Formula & Symmetry & Theory & Remark & ΔH$_{f}$ [eV/atom] & expt. \\
\hline
YCuO3 & Pm-3m & WC & - & -1.9 & - \\
zinc tin arsenide & Amm2, orthorhombic & DFT (LDA) & doubtful: it includes the strain energy of another functional's geometry & 0.0 & ZnSnAs2 (I-42d): formation enthalpy -58.6 kJ/mol, or -0.152 eV/atom \\
CdCu$_{2}$O$_{3}$ & Cmmm, orthorhombic & DFT-PBEsol & - & -0.6 & - \\
Sc$_{3}$Te$_{2}$Se$_{2}$ & C2/m, monoclinic & DFT-PBEsol & - & -1.5 & - \\
Rh2PbAs & Pmc21 & rev-vdW-DF2 & doubtful: it includes the strain energy of another functional's geometry & -0.2 & - \\
Ru6CoIr & Pm-3 & DFT-r2SCAN & - & 0.4 & - \\
Sr$_{4}$CaSnS$_{6}$ & C2/m, monoclinic & PBEsol+D3 & doubtful: it includes the strain energy of another functional's geometry & -2.1 & - \\
SrCa3Zn2N2As2 & Pm & DFT-HSE06 & - & -0.9 & - \\
LiSbF6 & Fm-3m & SevenNet-l3i5 (machine-learned potential) & - & -2.6 & - \\
In6N2P3Sb & Pm & DFT-r2SCAN & - & -0.1 & - \\
monoclinic Cu$_{2}$SiS$_{3}$ & - & DFT-r2SCAN & - & -0.6 & - \\
ZnAg2Sm & R-3m & MACE-MPA-0 (machine-learned potential) & doubtful: it relaxed to a cell whose proportions differ from the given one's by over 8% & -0.2 & - \\
Sr$_{3}$CoN$_{3}$ & Cmcm, orthorhombic & MACE-MPA-0 (machine-learned potential) & - & -0.5 & - \\
LiYTi2O6 & R3 & DFT-PBEsol & - & -3.1 & - \\
Mg$_{4}$HfSiO$_{8}$ & P3m1, trigonal & DFT-PBEsol & - & -2.8 & - \\
CdMg$_{3}$O$_{4}$ & R-3m, rhombohedral & RPA@r²SCAN & - & -2.6 & - \\